Task: estimate the PET-OMat-S+D3(BJ) (machine-learned potential) result for Mg4Zn4Te3Se5 (P1).
Answer: transverse sound velocity v_t of the polycrystalline aggregate 2.000 km s⁻¹ and Debye temperature Θ_D from the average sound velocity 224.2 K

Task: estimate the DFT-r2SCAN result for ZnHgBa4Cu2O8 (I4/mmm).
Answer: DOS within ~0.4 eV of E_F 0.098 states/eV per atom and alloy formation enthalpy from the P4/mmm parent compounds HgBa2CuO4 and ZnBa2CuO4 1.304 meV per atom

Task: estimate the DFT-PBEsol result for YUO4 (I41/amd) (remark: doubtful).
Answer: DOS within ~0.4 eV of E_F 0.789 states/eV per atom and near-E_F spin polarization 80.52 %

Task: estimate the DFT-HSE06 result for Fe4Si7Ge (Imm2).
Answer: formation energy per atom 0.2 eV atom⁻¹

Task: estimate the DFT-HSE06 result for a (001)-oriented film of LaZn2In (~8 Å thick, indexed on the ordered crystal's axes, outermost In replaced by Cd).
Answer: E_vac − E_F 3.6 eV

Q: What does DFT-HSE06 give for the point defect Cl_O (next to 2 Ru) in layered perovskite distrontium ruthenate (Cl doping level: 5%)?
A: The DOS within ~0.4 eV of E_F is 0.158 states/eV per atom.

Task: estimate the DFT (LDA) result for the FeGeOS (010) surface (P212121) (7.2 Å thick).
Answer: E_vac − E_F 5.0 eV

Task: estimate the DFT-PBEsol result for Ru3CuAl6 (Amm2).
Answer: lowest zone-centre optic mode frequency (negative when imaginary) 89.62 cm⁻¹

Task: estimate the rev-vdW-DF2 result for the neutral point defect V_Sn (site 5 of 6) in Sn3Ge3Si (Cm) (42-atom cell, μ_i = μ_i(pure element)) (remark: doubtful: it includes the strain energy of another functional's geometry).
Answer: E_form 1.1 eV

Q: What does DFT-PBEsol give for the neutral point defect V_O (site 1 of 4) in CaNbSi2O7 (C2) (cell size N_atoms = 33)?
A: The DOS within ~0.4 eV of E_F is 0.606 states/eV per atom.

Task: estimate the DFT-r2SCAN result for V substituting for U in Na4UO5 (I4/m) (1 in 4).
Answer: substitutional energy 6.2 eV

Q: What does DFT-r2SCAN give for the (110) surface of TiTaNbMo6 (Fmm2) (8.6 Å film)?
A: The γ_surf is 3.0 J m⁻².

Task: estimate the r2SCAN+SOC result for the point defect Ge_Sc (8-fold site) in Sc5Si3 (P63/mcm) (1/20 substitution).
Answer: substitutional energy 2.0 eV

Q: What does DFT-PBEsol give for BaMgCdPAs (Cmc21)?
A: The directional harmonic mean hole mass ⟨1/m_h*⟩⁻¹ is 0.245 mₑ, the G_VRH is 27.14 GPa, the modulus of elasticity (Hill average) is 69.55 GPa, the maximum zone-centre phonon frequency ω_max of the modelled cell is 272.7 cm⁻¹, the polycrystalline Poisson's ratio ν (Hill average) is 0.281 and the polycrystalline longitudinal elastic wave velocity v_l is 4.163 km s⁻¹.

Q: What does HSE06+D3(BJ) give for Nb2MoVS8 (P-6m2)?
A: The DOS within ~0.4 eV of E_F is 0.157 states/eV per atom, the near-E_F spin polarization is -50.64 % and the largest local spin magnetic moment μ_spin is 1.078 μB.

Q: What does N12-SX give for an ultrathin sheet of Mo2S3Te (P2/m) (layer number N = 1)?
A: The calculated direct gap E_g,dir is 2.086 eV.

Q: What does PBEsol+SOC give for the point defect Ni_V in spinel Mg2VO4 (1/4 substitution)?
A: The DOS within ~0.4 eV of E_F is 0.397 states/eV per atom, the net spin magnetic moment per cell is 3.664 μB, the largest local spin magnetic moment μ_spin is 1.673 μB and the maximum absolute m_orb over all atomic sites is 0.223 μB.

Task: estimate the DFT-HSE06 result for the Fe2Co (11-20) surface (P-6m2) (4.9 Å thick).
Answer: net spin moment 2.7 Bohr magnetons per atom

Q: What does PET-OMat-S (machine-learned potential) give for CaPd2Zn2 (I4/mmm)?
A: The G_VRH is 22.49 GPa, the modulus of elasticity (Hill average) is 61.22 GPa, the C11 is 92.90 GPa, the C12 is 45.98 GPa, the C13 is 72.73 GPa and the C33 is 126.8 GPa.

Task: estimate the DFT-PBEsol result for vanadium on the aluminum site in chalcopyrite silver aluminum sulfide (1/8 substitution).
Answer: calculated energy gap between occupied and unoccupied states 0.577 eV

Q: What does DFT-PBEsol give for the point defect Hf_Nb in NbCrN (P4/nmm) (1/8 substitution)?
A: The DOS within ~0.4 eV of E_F is 0.386 states/eV per atom.

Q: What does DFT-r2SCAN give for the BeSnSb2 (110) surface (I-42d) (10.7 Å thick)?
A: The γ_surf is 0.7 J m⁻².

Q: What does HISS give for the point defect Ta_Zr (next to 3 S and 3 Se) in a sheet of Zr2TiS3Se3 (1/6 substitution) (remark: doubtful: the run may have ended in a false, metastable or unconverged electronic or spin state)?
A: The electron affinity (EA) is 5.2 eV.

Q: What does mBEEF give for the neutral point defect V_Rh (next to 2 Al and 10 Rh) in Rh7Al (Fm-3m) (in the aluminum-rich limit, using a cell of 32 atoms) (remark: doubtful: it includes the strain energy of another functional's geometry)?
A: The E_form is 1.7 eV.

Task: estimate the DFT-r2SCAN result for the point defect Ti_Fe in LiFeW2O8 (C2/c) (1/4 substitution) (remark: not the ground state).
Answer: net spin magnetic moment per cell 14 μB and largest local spin magnetic moment μ_spin 3.897 μB

Task: estimate the r2SCAN+rVV10 result for the point defect Ni_Li in Li2OsCl6 (R-3) (1/8 substitution).
Answer: DOS within ~0.4 eV of E_F 0.289 states/eV per atom, near-E_F spin polarization -96.62 % and net spin magnetic moment per cell 9 μB

Q: What does DFT-HSE06 give for the Sr3MgIn2 (110) surface (P4/mmm) (5.7 Å thick)?
A: The calculated band gap is 0.0 eV.

Task: estimate the Stillinger-Weber (force field) result for CdHg2Te3 (Cc).
Answer: average volume per atom 34 A^3/atom

Task: estimate the DFT-HSE06 result for the (100) surface of Fe3Pt (I4/mmm) (7.3 Å film) (remark: doubtful: the run may have ended in a false, metastable or unconverged electronic or spin state).
Answer: DOS within ~0.2 eV of E_F 0.246 states/eV per atom, near-E_F spin polarization -14.18 % and largest local spin magnetic moment μ_spin 3.415 μB

Q: What does DFT-PBEsol give for the point defect Sn_Al in Ti2Co4GaAl (P4/mmm) (1/4 substitution)?
A: The DOS within ~0.4 eV of E_F is 0.562 states/eV per atom, the near-E_F spin polarization is 37.36 %, the net spin magnetic moment per cell is 8.904 μB and the largest local spin magnetic moment μ_spin is 0.734 μB.

Task: estimate the vdW-DF3-opt2 result for the point defect In_Au (site 1 of 3) in La2Au4Ga3Si (C222) (1/12 substitution) (remark: doubtful: it includes the strain energy of another functional's geometry).
Answer: substitutional energy 0.4 eV

Task: estimate the SevenNet-0 (machine-learned potential) result for In2Al4AsPSb4 (Cm).
Answer: polycrystalline longitudinal elastic wave velocity v_l 4.008 km s⁻¹, transverse sound velocity v_t of the polycrystalline aggregate 1.958 km s⁻¹ and Debye temperature Θ_D from the average sound velocity 212.7 K